{"compound": "cubic LiTaOsGe", "space_group": "F-43m, cubic", "method": "PBEsol", "cell volume per atom [Å^3/atom]": 14.1}